{"formula": "TiNiIr", "sg": "P63/mmc", "xc": "r²SCAN", "electron–phonon coupling constant λ": 0.40, "relative contribution of the three lowest phonon branches to λ [%]": 20, "Tc [K]": 0.34, "anisotropic Tc [K]": 0.38, "McMillan Tc [K]": 0.39, "Tc^AD [K]": 0.40}
{"formula": "NdNiP", "sg": "P63/mmc", "xc": "r²SCAN", "electron–phonon coupling constant λ": 0.42, "relative contribution of the three lowest phonon branches to λ [%]": 17, "Tc (superconducting, no 4f moments) [K]": 0.40, "Tc (anisotropic gap, no 4f moments) [K]": 0.55, "Tc (McMillan, no 4f moments) [K]": 0.48, "Allen–Dynes Tc neglecting 4f magnetic moments [K]": 0.48}
{"formula": "SrPtSi3", "sg": "I4mm", "xc": "PBEsol + spin-orbit coupling", "electron–phonon coupling constant λ": 0.42, "relative contribution of the three lowest phonon branches to λ [%]": 23, "Tc [K]": 0.57, "anisotropic Tc [K]": 0.61, "McMillan Tc [K]": 0.69, "Tc^AD [K]": 0.71}
{"formula": "Zr3Ni4Ge4", "sg": "Immm", "xc": "r²SCAN", "electron–phonon coupling constant λ": 0.21, "relative contribution of the three lowest phonon branches to λ [%]": 17, "Tc [K]": 0.00, "anisotropic Tc [K]": 0.00, "electronic heat capacity coefficient renormalised by electron-phonon coupling [mJ/(K² mol of formula units)]": 9.5, "density of states at the Fermi level for both spins [per eV per atom]": 0.30}
{"formula": "La5Sb3Br", "sg": "P63/mcm", "xc": "PBEsol + spin-orbit coupling", "electron–phonon coupling constant λ": 0.26, "relative contribution of the three lowest phonon branches to λ [%]": 6, "Tc [K]": 0.00, "anisotropic Tc [K]": 0.00, "electronic heat capacity coefficient renormalised by electron-phonon coupling [mJ/(K² mol of formula units)]": 15, "density of states at the Fermi level for both spins [per eV per atom]": 0.55}
{"formula": "WMo3", "sg": "P2/m", "xc": "PBEsol + spin-orbit coupling", "electron–phonon coupling constant λ": 0.38, "relative contribution of the three lowest phonon branches to λ [%]": 25, "Tc [K]": 0.26, "anisotropic Tc [K]": 0.35, "McMillan Tc [K]": 0.29, "Tc^AD [K]": 0.29}
{"formula": "Y2AsS", "sg": "R-3m", "xc": "r²SCAN", "electron–phonon coupling constant λ": 0.31, "relative contribution of the three lowest phonon branches to λ [%]": 21, "Tc [K]": 0.00, "anisotropic Tc [K]": 0.00, "electronic heat capacity coefficient renormalised by electron-phonon coupling [mJ/(K² mol of formula units)]": 3.7, "density of states at the Fermi level for both spins [per eV per atom]": 0.30}
{"formula": "MoPt", "sg": "Pmma", "xc": "r²SCAN", "electron–phonon coupling constant λ": 0.39, "relative contribution of the three lowest phonon branches to λ [%]": 26, "Tc [K]": 0.33, "anisotropic Tc [K]": 0.47, "McMillan Tc [K]": 0.37, "Tc^AD [K]": 0.37}
{"formula": "ErPdAl", "sg": "Pnma", "xc": "r²SCAN", "electron–phonon coupling constant λ": 0.33, "relative contribution of the three lowest phonon branches to λ [%]": 26, "Tc (superconducting, no 4f moments) [K]": 0.00, "Tc (anisotropic gap, no 4f moments) [K]": 0.00, "electronic heat capacity coefficient renormalised by electron-phonon coupling [mJ/(K² mol of formula units)]": 3.7, "density of states at the Fermi level for both spins [per eV per atom]": 0.39}
{"formula": "La2IrPt3Al4", "sg": "P-4m2", "xc": "PBEsol + spin-orbit coupling", "electron–phonon coupling constant λ": 0.54, "relative contribution of the three lowest phonon branches to λ [%]": 29, "Tc [K]": 1.2, "anisotropic Tc [K]": 1.2, "McMillan Tc [K]": 1.4, "Tc^AD [K]": 1.4}
{"formula": "ScAl3", "sg": "R-3m", "xc": "r²SCAN", "electron–phonon coupling constant λ": 0.22, "relative contribution of the three lowest phonon branches to λ [%]": 20, "Tc [K]": 0.00, "anisotropic Tc [K]": 0.00, "electronic heat capacity coefficient renormalised by electron-phonon coupling [mJ/(K² mol of formula units)]": 3.1, "density of states at the Fermi level for both spins [per eV per atom]": 0.27}
{"formula": "WMo", "sg": "Cmmm", "xc": "r²SCAN", "electron–phonon coupling constant λ": 0.33, "relative contribution of the three lowest phonon branches to λ [%]": 52, "Tc [K]": 0.00, "anisotropic Tc [K]": 0.14, "electronic heat capacity coefficient renormalised by electron-phonon coupling [mJ/(K² mol of formula units)]": 2.9, "density of states at the Fermi level for both spins [per eV per atom]": 0.46}
{"formula": "cubic Laves phase YIr2", "xc": "PBEsol + spin-orbit coupling", "electron–phonon coupling constant λ": 0.70, "relative contribution of the three lowest phonon branches to λ [%]": 18, "Tc [K]": 3.6, "anisotropic Tc [K]": 4.4, "McMillan Tc [K]": 3.9, "Tc^AD [K]": 4.0, "experimental value": "superconducting temperature 2.1 K (Laves)"}
{"formula": "SrPd2SnSi", "sg": "P4/nmm", "xc": "PBEsol + spin-orbit coupling", "electron–phonon coupling constant λ": 0.59, "relative contribution of the three lowest phonon branches to λ [%]": 40, "Tc [K]": 1.5, "anisotropic Tc [K]": 1.9, "McMillan Tc [K]": 1.7, "Tc^AD [K]": 1.7}